Computed values

A neutral Ti vacancy in NaTi2Cl6 (P-31m) (27-atom cell, from the pure elements) was studied in GGA-PBEsol (remark: doubtful: it relaxed to a cell whose proportions differ from the given one's by over 8%), where its formation energy equals 1.90 eV.
Within LDA+SOC, a neutral Ga-on-S antisite in HfGaS (P4/nmm) (24-atom cell, from the pure elements) (remark: doubtful: it includes the strain energy of another functional's geometry) is found to have a formation energy of 2.70 eV.
Within r²SCAN, a neutral F interstitial in Rb2MgCdF6 (Fm-3m) (30-atom cell, from the pure elements) is found to have a formation energy of 1.01 eV.
Within GGA-PBEsol, a neutral interstitial H atom (H_i) in MnLiSb (P4/nmm, No. 129) (24-atom supercell, elemental reference states) (remark: doubtful: this method may have relaxed the cell to another structure than the given one) is found to have a formation energy of 0.47 eV.
A neutral B vacancy in Zr2Co6B (Fm-3m) (36-atom cell, from the pure elements) was studied in r²SCAN, where its formation energy equals 2.18 eV.
A neutral Cl-on-Br antisite (Cl_Br) (site 1 of 2) in SbBrCl3 (P1, No. 1) (30-atom supercell, elemental reference states) was studied in rev-vdW-DF2 (remark: doubtful: it includes the strain energy of another functional's geometry), where its formation energy equals -0.21 eV.
A neutral vacant Ni site (Va_Ni) (site 1 of 3) in SnNi7 (P-6m2, No. 187) (Ni-rich limit, 24-atom supercell) was studied in r²SCAN, where its formation energy equals 1.57 eV.
A neutral vacant In site (Va_In) in Al4Ga3InAs8 (Pm, No. 6) (64-atom supercell, elemental reference states) was studied in MACE-MPA-0 (machine-learned potential), where its formation energy equals 2.18 eV.